Aluminum on the beryllium site in Fr2BeSe2 in Ibam, #72 (site fraction 1/6) was studied in PET-MAD-S 1.6 (machine-learned potential), where its substitution energy equals 0.07 eV.
Within HSEsol+SOC, SrCa3Ge2 (110) in Pmc2_1, #26 (12.8 Å thick film) is found to have a calculated smallest direct gap of 0.517 eV.
Within HSEsol, Ba2Au in I4/mcm, #140 is found to have a density of states within about 0.2 eV of the Fermi level of 0.865 states/eV per atom.
Within r²SCAN, Cs2K2CdAs2 in R-3m is found to have a hole mass (harmonic mean over directions) of 1.413 m_e, a shear modulus (Hill average) of 5.63 GPa, a Young's modulus (Hill average) of 14.93 GPa, an elastic constant C11 of 22.85 GPa, an elastic constant C12 of 8.36 GPa and an elastic constant C13 of 8.60 GPa.
Within HSE06, SnN2 (001) in Pa-3, #205 (7.6 Å thick film) is found to have an ionization potential of 4.45 eV.
Within M06-SX, a neutral tellurium vacancy defect (next to 4 Tl and 2 Zr) in Tl4ZrTe4 in C2/m, #12 (calculated in a cell of 27 atoms) is found to have a calculated widest gap near the Fermi level of 0.925 eV.
Within PET-OMat-S (machine-learned potential), iron on the rhodium site in ScRh2Ni in P4/mmm, #123 (site fraction 1/16) is found to have a substitution energy of 0.78 eV.
Within vdW-DF2, delafossite CuGaO2 (10-10) in R-3m, #166 (6.9 Å thick film) is found to have a work function of 6.07 eV.
Within HSE06, Cd3Zn2Se2Te3 (010) in Imm2, #44 (8.7 Å thick film) is found to have an ionization potential of 5.68 eV.
Cu2CdHfS4 in Fmm2 was studied in PBEsol (remark: doubtful: it relaxed to a cell whose proportions differ from the given one's by over 8%), where its hole mass (harmonic mean over directions) equals 1.270 m_e.
Within GAM, CoPt2 (110) in I4/mmm, #139 (7.6 Å thick film) (remark: doubtful: it includes the strain energy of another functional's geometry) is found to have a surface energy of 1.94 J/m².
Within r²SCAN+SOC, a neutral Pd vacancy (next to 3 Lu and 6 Sn) in LuPdSn in P31m (27-atom cell, from the pure elements) (remark: doubtful: it includes the strain energy of another functional's geometry) is found to have a formation energy of 1.97 eV.
MoWFe4Pt6 in I4/mmm, #139 was studied in EAM (force field), where its shear modulus (Hill average) equals 49.55 GPa, its Young's modulus (Hill average) equals 137.6 GPa, its highest zone-centre vibration of the computed cell equals 223.5 cm⁻¹, its energy of mixing from MoFe2Pt3 and WFe2Pt3 in the P4/mmm structure equals 0.400 meV/atom, its Poisson's ratio (Hill average) equals 0.388 and its longitudinal speed of sound in a polycrystal equals 4.038 km/s.
Within vdW-DF3-opt2, a neutral scandium vacancy defect in Sc3ZrO in Pm-3m, #221 (relative to the pure elements, supercell of 40 atoms) (remark: doubtful: it includes the strain energy of another functional's geometry) is found to have a formation energy of 2.77 eV.
A neutral iodine-on-bromine antisite defect in Au2BrI in Cmme, #67 (relative to the pure elements, supercell of 32 atoms) was studied in r²SCAN+D3(BJ), where its formation energy equals 0.07 eV.
Within PBEsol, a neutral Ca vacancy in CaMg2Au2 in P4/mmm (30-atom cell, from the pure elements) is found to have a formation energy of 3.08 eV.
Within PBEsol, phosphorus on the selenium site in MgZn5S5Se in P3m1, #156 (site fraction 1/4) (remark: doubtful: the moment doesn't fit the electron count, so bands are partly filled on this k-mesh) is found to have a calculated widest gap near the Fermi level of 1.314 eV and a calculated gap between filled and empty levels of 0.000 eV.
Ba2Bi2O2Se3 in C2/m was studied in LC-ωPBE, where its calculated widest gap near the Fermi level equals 5.934 eV and its calculated gap between filled and empty levels equals 5.934 eV.
Within WC, S substituting for As in Ga4PAs2Sb in P-4m2 (1 in 8) is found to have a calculated gap between filled and empty levels of 0.000 eV.
Within HISS, germanium on the boron site in SrB2PtO6 in R-3, #148 (dopant: Ge, 7.14%) is found to have a net spin moment of the cell of 1 μB and a largest spin moment on one atom of 0.217 μB.
A neutral iron vacancy defect (next to 8 Fe, 2 Ge and 2 Si) in Fe6GeSi in P4/mmm, #123 (calculated in a cell of 32 atoms) was studied in PBEsol, where its density of states within about 0.4 eV of the Fermi level equals 0.883 states/eV per atom, its spin polarisation near the Fermi level equals -48.70 %, its net spin moment of the cell equals 47.14 μB and its largest spin moment on one atom equals 2.181 μB.
Within r²SCAN, iridium on the magnesium site in ilmenite-type MgSiO3 (site fraction 1/14) is found to have a net spin moment of the cell of 1 μB.
Ruthenium on the iron site (next to 5 Co and 3 Fe) in Fe5Co3 in R-3m, #166 (site fraction 1/20) was studied in r²SCAN+rVV10 (remark: doubtful: it includes the strain energy of another functional's geometry), where its substitution energy equals 0.63 eV.
The (001) surface of Rh3Ni2CuAl6 in C2/m (6.2 Å film) was studied in r²SCAN, where its surface energy equals 1.74 J/m².
Within HSE06, phosphorus on the nitrogen site in Hf4CN in I4_1md, #109 (site fraction 1/6) (remark: doubtful: it includes the strain energy of another functional's geometry) is found to have a substitution energy of 2.04 eV.
A neutral sulfur vacancy defect (site 2 of 5) in Ga8Se3S5 in P1, #1 (relative to the pure elements, supercell of 32 atoms) was studied in rVV10, where its formation energy equals 3.04 eV.
Within HSE06, Mn substituting for Nb in cubic perovskite BaNbO3 in Pm-3m (12.5% Mn) is found to have a largest spin moment on one atom of 4.409 μB.
Within PET-OMat-S (machine-learned potential), mercury on the copper site in SrYCuSeTe2 in Cmcm, #63 (site fraction 1/6) is found to have a substitution energy of 1.23 eV.
Within LDA, HfNbCN (11-20) in P3m1, #156 (7.8 Å thick film) is found to have a work function of 3.66 eV.
BaPdSi3 (100) in I4mm, #107 (6.6 Å thick film) was studied in LDA, where its work function equals 3.79 eV.
BaNbRhAs2 (100) in I-4m2, #119 (12.2 Å thick film) was studied in r²SCAN+SOC (remark: doubtful: it includes the strain energy of another functional's geometry), where its surface energy equals 1.20 J/m².
Chlorine on the sulfur site (site 3 of 7) in TaW3S7Te in P3m1, #156 (site fraction 1/28) was studied in HSE06+D3(BJ) (remark: doubtful: the cells may differ in a second way, such as a distortion that only some of them made, so their differences needn't come from the stated change), where its density of states within about 0.4 eV of the Fermi level equals 0.165 states/eV per atom.